DFT results

* Sc₂ZrAu₆ (C2/m): r2SCAN abs. cross section per particle volume (small sphere in water, 400–700 nm) 16 μm²/μm³, abs. cross section per particle volume (small sphere in water, 700–1350 nm) 6.2 μm²/μm³
* CeYbSe₃ (Cmcm): r²SCAN+rVV10 abs. cross section per particle volume (small sphere in water, 400–700 nm) 7.8 μm²/μm³, abs. cross section per particle volume (small sphere in water, 700–1350 nm) 2.8 μm²/μm³
* Pd₃CuSb (P2₁/m): r2SCAN abs. cross section per particle volume (small sphere in water, 400–700 nm) 21 μm²/μm³, abs. cross section per particle volume (small sphere in water, 700–1350 nm) 5.2 μm²/μm³
* Ca₂Cu₃AuGa₄ (P4̄m2): r2SCAN abs. cross section per particle volume (small sphere in water, 400–700 nm) 28 μm²/μm³, abs. cross section per particle volume (small sphere in water, 700–1350 nm) 3.7 μm²/μm³
* Mg₃Pd₄Si (I4/mmm): r2SCAN abs. cross section per particle volume (small sphere in water, 400–700 nm) 33 μm²/μm³, abs. cross section per particle volume (small sphere in water, 700–1350 nm) 3.2 μm²/μm³
* Nb₄C₂SbP (P6̄m2): r2SCAN abs. cross section per particle volume (small sphere in water, 400–700 nm) 14 μm²/μm³, abs. cross section per particle volume (small sphere in water, 700–1350 nm) 4.6 μm²/μm³
* Hf₂CoIr (P4/mmm): r2SCAN abs. cross section per particle volume (small sphere in water, 400–700 nm) 12 μm²/μm³, abs. cross section per particle volume (small sphere in water, 700–1350 nm) 6.6 μm²/μm³
* MnN (P6₃/mmc): r2SCAN abs. cross section per particle volume (small sphere in water, 400–700 nm) 17 μm²/μm³, abs. cross section per particle volume (small sphere in water, 700–1350 nm) 7.7 μm²/μm³
* SrLaNi₄Si₂ (P6̄m2): r2SCAN abs. cross section per particle volume (small sphere in water, 400–700 nm) 23 μm²/μm³, abs. cross section per particle volume (small sphere in water, 700–1350 nm) 6.5 μm²/μm³
* La2TiIr3P4 (P-4m2): r2SCAN abs. cross section per particle volume (small sphere in water, 400–700 nm) 13 μm²/μm³, abs. cross section per particle volume (small sphere in water, 700–1350 nm) 7.0 μm²/μm³
* Sc₂MgHf (R3̄m): r2SCAN abs. cross section per particle volume (small sphere in water, 400–700 nm) 19 μm²/μm³, abs. cross section per particle volume (small sphere in water, 700–1350 nm) 5.0 μm²/μm³
* WCr₃B₂ (Fmm2): r2SCAN abs. cross section per particle volume (small sphere in water, 400–700 nm) 10 μm²/μm³, abs. cross section per particle volume (small sphere in water, 700–1350 nm) 4.0 μm²/μm³